Si2H6* → SiH3SiH2* + H* on Ru(10-15) precovered with 8.9 O/nm² (lateral cell area: 1.35 nm²) was studied in RPBE//rev-vdW-DF2 (remark: the layer rearranges into a higher form than its reference, and a lower one may exist; an adsorbate has partly split; an adsorbed state may be short-lived; the search may have missed a lower arrangement of the layer; the barrier may be too low, as DFT didn't follow the whole path; the top lies below the separated reactants or products), where its activation barrier for the back reaction starting from separately adsorbed products equals 0.63 eV.

the loss of one H atom from adsorbed CH3CH2I to the Mo(110) surface, leaving CH2CH2I* and H*, at a (CH3)3CN precoverage of 2.9 per nm² (lateral cell area: 1.75 nm²) was studied in r2SCAN+rVV10//rev-vdW-DF2 (remark: the same calculation in rev-vdW-DF2 missed its lab check on clean surfaces' barriers; an adsorbed state may be short-lived; the barrier may be too high, as the path starts above the reactants' lowest state; the path may rise further; only an estimate, as no saddle converged; further bonds break past the saddle), where its activation barrier for the back reaction starting from separately adsorbed products equals 1.03 eV.

Si3H8(ads) → SiH3SiHSiH3(ads) + H(ads) on NbSi2(10-12) (Si termination, Cl precoverage 9.1 nm⁻²) (lateral cell area: 1.53 nm²) was studied in r2SCAN+rVV10//rev-vdW-DF2 (remark: the same calculation in rev-vdW-DF2 missed its lab check on clean surfaces' barriers; the surface itself rearranges; the layer rearranges into a lower form than its reference; the layer rearranges into a higher form than its reference, and a lower one may exist; the layer has a lower arrangement that the search missed; the barrier may be too high, as the path starts above the reactants' lowest state; the search may have missed a lower arrangement of the layer; may include a further rebuilding of the surface), where its activation barrier for the back reaction starting from separately adsorbed products equals 1.95 eV.

the elementary step SiH4* → SiH3* + H* on CoSi(100) (Co/Si termination) precovered with 1.9 ethylcyclopentadienyl (EtCp) per nm² (lateral cell area: 1.56 nm²) was studied in RPBE//rev-vdW-DF2 (remark: the saddle has no imaginary mode on a rigid slab; the saddle is mainly another motion than the bond's breaking), where its activation barrier for the back reaction starting from separately adsorbed products equals 0.27 eV and its E_a,app (from the gas-phase reactant) equals -0.42 eV.

the reaction Si3H8* → SiH3SiH2SiH2* + H* on Si-terminated tetragonal MoSi2(112) precovered with 5.6 I per nm² (1.24 nm² cell) was studied in optB88-vdW//rev-vdW-DF2 (remark: the same calculation in rev-vdW-DF2 missed its lab check on clean surfaces' barriers; the surface itself rearranges; the layer rearranges into a higher form than its reference, and a lower one may exist; the barrier may be far too high, as the path may not begin at the reactant's lowest pose; the search may have missed a lower arrangement of the layer), where its activation barrier for the back reaction starting from separately adsorbed products equals 1.14 eV.

Within r2SCAN+rVV10//rev-vdW-DF2, Si2H6(ads) → SiH3SiH2(ads) + H(ads) on Mo3Si(110) (Si termination, F precoverage 17.7 nm⁻²) (lateral cell area: 1.35 nm²) (remark: the same calculation in rev-vdW-DF2 missed its lab check on clean surfaces' barriers; the surface itself rearranges; the layer rearranges into a higher form than its reference, and a lower one may exist; an adsorbed state may be short-lived) is found to have an activation barrier for the back reaction starting from separately adsorbed products of 0.93 eV.

Within RPBE//rev-vdW-DF2, the reaction Si2H6* → 2 SiH3* on Si-terminated tetragonal WSi2(112) precovered with 18.5 W per nm² (1.24 nm² cell) (remark: an adsorbed state may be short-lived; the layer is metastable; only an estimate, as no saddle converged; a reactant or product has no intact minimum) is found to have an activation barrier for the back reaction starting from separately adsorbed products of 1.71 eV.

the reaction SiH3Cl* → SiH3* + Cl* on Si-terminated PtSi(011) (axes b < a < c) precovered with 15.8 Si per nm² (1.58 nm² cell) was studied in RPBE//rev-vdW-DF2 (remark: the surface itself rearranges; the layer rearranges into a lower form than its reference; the search may have missed a lower arrangement of the layer), where its activation barrier for the back reaction starting from separately adsorbed products equals 1.70 eV.